Calculated properties

Na2LiAlI4 (I4/mmm) by HSE06 → heat of formation -1.08 eV/atom
tetragonal Ga₄AsP₃ (I4̄2m) by r2SCAN → atomic volume 20.8 Å³ per atom
L21 TiFe₂Ga by MACE-MPA-0 (machine-learned potential) → heat of formation -0.37 eV/atom
trigonal LuZrPd₂Sb₂ (P3̄m1) by MACE-MPA-0 (machine-learned potential) → B0 79 GPa